HSE06 run on KLi2VO4 (space group I-42m) finished: volume = 12.6 Å³ per atom